crystal; symmetry; method; net moment [μB per atom]
TiMo2N3; P-3m1, #164; GGA-PBE; 0.0
Y2RuIrGa2; Pmc21, #26; GGA-PBE; 0.0
ordered Ba0.25Sr0.75S; Pm-3m, #221; r²SCANh; 0.0
Li2BO2; C2/m, #12; HSE; 0.0